DFT results

Crystal  Symmetry  measured  Functional  Result
monoclinic H1 K2 Nb1 O4  Cm, No. 8  -  r2SCAN meta-GGA  volume 13.5 Å³ per atom
TlGeI2Cl  Pc  -  HSE06 hybrid DFT  theoretical band gap 1.52 eV
monoclinic bismuth tantalum molybdenum sulfide BiTaMo2S6  C2/m, No. 12  -  optB86b-vdW  barrier to sliding 2.08 meV/Å²; barrier to sliding, at the harder gap if there are two 2.08 meV/Å²
RuAs2O6  P-31m  -  r2SCAN meta-GGA  electronic permittivity 6.62; lowest optical vibration at Γ 183 cm⁻¹; highest vibration at Γ, with the longitudinal shift 748 cm⁻¹
cubic intermetallic ScZrTc2  Fm-3m, No. 225  -  r2SCAN meta-GGA  density 8.01 g/cm³; energy above competing phases 109 meV/atom; states at Fermi level 1.00 per eV per atom
hexagonal strontium oxide SrO  P63/mmc, No. 194  SrO (NaCl type, Fm-3m): formation enthalpy -592 kJ/mol (298 K)  optB86b-vdW  formation energy -2.88 eV per atom
tetragonal As1 Cs2 F5  I4mm, No. 107  -  r2SCAN meta-GGA  formation energy -2.67 eV per atom
rhombohedral intermetallic Cs3AuHg  R3c, No. 161  -  r2SCAN meta-GGA  volume 59.2 Å³ per atom